- ScHf6N8 in No. 225: OFR2 (remark: doubtful) DOS within ~0.4 eV of E_F 0.171 states/eV per atom
- MoAs2 in No. 12: r2SCAN DOS within ~0.4 eV of E_F 0.363 states/eV per atom
- PtPdNi2Ge4 in No. 6: HSE06 DOS within ~0.4 eV of E_F 0.223 states/eV per atom
- YCuZnAl2 in No. 107, neutral interstitial Y, cell size N_atoms = 25: BLYP (remark: doubtful: the average over energy may be far from the value at the Fermi level itself, and can even change the other way) DOS within ~0.4 eV of E_F 0.384 states/eV per atom
- BaPdGe2 in No. 166, neutral Pd vacancy, cell size N_atoms = 52: PBEsol DOS within ~0.4 eV of E_F 0.349 states/eV per atom
- CuTi2Sb3 in No. 115, Ge on the Sb site (5-fold site), substitution level 1/12: HSE06 DOS within ~0.4 eV of E_F 0.455 states/eV per atom
- BaCo2S3 in Cmcm, Br substituting for S (4-fold site), 1 in 12: r2SCAN+rVV10 DOS within ~0.4 eV of E_F 0.456 states/eV per atom, degree of spin polarisation around E_F -11.59 %, M_tot per cell 18.78 μ_B, highest spin moment of any atom 2.115 μ_B
- ZrPdAs in P31m, Hf substituting for Zr, 1 in 9: r2SCAN+SOC DOS within ~0.4 eV of E_F 0.569 states/eV per atom